nonpolar o-phase (Pbcn) ZrO2 (111) film with 5 layers of metal ions and vacuum on both sides, indexed on a 5.0 × 5.6 × 5.2 Å cell, with 4 H2O taken up on each face per 48 Å² cell
functional: one-shot HSE06 on r²SCAN+rVV10 orbitals and geometries
remark: the same calculation in r2SCAN+rVV10 missed its lab check; the Pbcn crystal isn't quite a minimum; the bare film is only metastable
binding energy per adsorbed H2O relative to the pristine film (negative for favorable binding): -1.098 eV

a free-standing (110) film of 8 cation layers cut from tetragonal (P42/nmc) Hf0.5Zr0.5O2, indexed on a 3.6 × 3.6 × 5.2 Å cell, Hf and Zr in alternate planes, with 2 × (O replaced by 2 F) on each face per 26 Å² cell
functional: HSE06 on r²SCAN+rVV10 geometries
remark: not checked against measurements; the bare film is only metastable; it may have no barrier to the lower form; only metastable
reaction energy relative to the bare film per O replaced by 2 F, consuming HF and releasing H2O (negative if favorable): -2.489 eV
change in ionization potential relative to the bare film (from the bulk VBM, averaged over both surfaces): 0.31 eV